At the DFT-PBEsol level, CaCe3S4 (Cmmm) shows a net magnetic moment μ of 0.28 Bohr magnetons per atom.
According to DFT-PBEsol, CoGe2 (I4/mcm) has a density of states N(E) averaged over approximately EF ± 0.4 eV of 0.455 states/eV per atom.
At the DFT (r2SCAN) level, Mo2AsP (Pmm2) (2 + 2 superlattice) shows an E_f of -0.48 eV atom⁻¹.
According to hybrid DFT (HSE06), Ta3Ti3Ge2 (R32) (1 + 1 superlattice) (remark: doubtful: it includes the strain energy of another functional's geometry) has an E_f of -0.32 eV atom⁻¹.
According to hybrid DFT (HSE06), Cu2C2N2SeS (P3m1) ((2,2) superlattice) has an E_f of 0.14 eV atom⁻¹.
According to hybrid DFT (HSE06), MnFeIr4Co2 (Pmmm) ((2,2) superlattice) (remark: not the ground state) has a net magnetic moment μ of 1.30 Bohr magnetons per atom.
According to TPSS, Ti4Sn2CP (P-3m1) ((1,1) superlattice) (remark: doubtful: it includes the strain energy of another functional's geometry) has an E_f of -0.81 eV atom⁻¹.
According to EAM (force field), W2Ag2CuAl3 (P4mm) has a polycrystalline shear modulus in the Voigt-Reuss-Hill approximation of 35.28 GPa, a Hill-averaged Young's modulus of 96.68 GPa, an elastic stiffness coefficient c11 of 144.8 GPa, an elastic stiffness coefficient c12 of 119.4 GPa, an elastic stiffness coefficient c13 of 108.3 GPa and an elastic stiffness coefficient c33 of 154.5 GPa.